K2TaNbO6 (space group P4/mmm), +0.5% isotropic strain within the (110) plane by PBEsol → strain along the (110) plane normal -0.331 %
YInF6 (space group P4/mmm), -0.75% isotropic strain within the (110) plane by r²SCAN → strain along the (110) plane normal 0.686 %
LiNiO2 (lithium nickel oxide) (space group P4/mmm), +0.75% isotropic strain within the (110) plane by PBE (remark: doubtful) → strain along the (110) plane normal -0.625 %
VNbO4 (space group P-42_1m), -2.4% isotropic strain within the (110) plane by PBEsol → strain along the (110) plane normal 0.978 %
NiCu3Al4 (space group P4/mmm), +0.75% biaxial strain in the (110) plane by PBEsol → strain along the (110) plane normal -0.568 %
Ba2SnTiO6 (space group P4/mmm), -0.5% biaxial strain in the (110) plane by PBEsol → strain along the (110) plane normal 0.313 %
ordered Zr0.75Hf0.25O2 (space group P-4m2), +3% isotropic strain within the (110) plane by PBEsol → strain along the (110) plane normal -1.276 %
Cr3P (space group I-42m), -1% isotropic strain within the (110) plane by PBE → strain along the (110) plane normal 0.756 %
SnSi2 (space group I-4m2), -1.6% isotropic strain within the (110) plane by r²SCAN → strain along the (110) plane normal 1.280 %
γ-Nb4N3 (space group I4/mmm), +0.75% biaxial strain in the (110) plane by PBE → strain along the (110) plane normal -0.564 %
Pb5SSe4 (space group I4/mmm), -1.5% biaxial strain in the (110) plane by PBEsol → strain along the (110) plane normal 0.250 %
LaEuP2O8 (space group I-4m2), +2% isotropic strain within the (110) plane by PBEsol → strain along the (110) plane normal -3.123 %
HfZrSi2O8 (space group I-4m2), -3% isotropic strain within the (110) plane by PBEsol → strain along the (110) plane normal 3.611 %
Ba2RuNbO6 (space group P4/mmm), +0.8% biaxial strain in the (110) plane by PBE → strain along the (110) plane normal -0.543 %
Ba2FeNbO6 (barium iron niobate) (space group P4/mmm), -3% isotropic strain within the (110) plane by PBEsol (remark: not the ground state) → strain along the (110) plane normal 1.914 %
Ba2TiTaO6 (space group P4/mmm), -1% biaxial strain in the (110) plane by PBEsol → strain along the (110) plane normal 0.659 %
Mn2Co2N (space group P4/mmm), +2% isotropic strain within the (110) plane by PBEsol (remark: doubtful) → strain along the (110) plane normal -1.162 %
SrCaCu2O4 (space group P4/mmm), -1% isotropic strain within the (110) plane by PBEsol → strain along the (110) plane normal 0.477 %
BaYAs (space group I4/mmm), -2% isotropic strain within the (110) plane by PBE → strain along the (110) plane normal 1.015 %
K2HgO2 (space group I4/mmm), -3% isotropic strain within the (110) plane by PBEsol → strain along the (110) plane normal 1.880 %
HfGeSi2O8 (space group I-4m2), -1% isotropic strain within the (110) plane by PBEsol → strain along the (110) plane normal 1.151 %
ordered In0.75Ga0.25Se (space group I422), -2.4% isotropic strain within the (110) plane by PBEsol → strain along the (110) plane normal 1.749 %
YTaCu2Si4 (space group P4mm), +0.8% isotropic strain within the (110) plane by PBEsol → strain along the (110) plane normal -0.440 %
stannite copper manganese tin sulfide (space group I-42m), +1% isotropic strain within the (110) plane by PBEsol → strain along the (110) plane normal -0.896 %
rutile WO2 (space group P42/mnm), -2% biaxial strain in the (110) plane by PBEsol → strain along the (110) plane normal 0.512 %
Sr3ZrHf2O9 (space group P4/mmm), -1.5% isotropic strain within the (110) plane by r²SCAN → strain along the (110) plane normal 1.059 %
TiCrN2 (space group P4/mmm), -2.4% isotropic strain within the (110) plane by PBEsol → strain along the (110) plane normal 1.026 %
NiAuMg2 (space group P4/mmm), +0.5% biaxial strain in the (110) plane by PBE → strain along the (110) plane normal -0.850 %
HfZrAs3Se (space group P4mm), +3% biaxial strain in the (110) plane by LDA → strain along the (110) plane normal -1.456 %
BaSrHf2O6 (space group P4/mmm), +1.6% biaxial strain in the (110) plane by PBEsol → strain along the (110) plane normal -1.224 %
Li2La2Ti3O10 (space group I4/mmm), +1% isotropic strain within the (110) plane by PBEsol → strain along the (110) plane normal -0.627 %
ordered Cd0.6Hg0.4Se (space group I-4m2), -2.4% isotropic strain within the (110) plane by PBEsol → strain along the (110) plane normal 3.452 %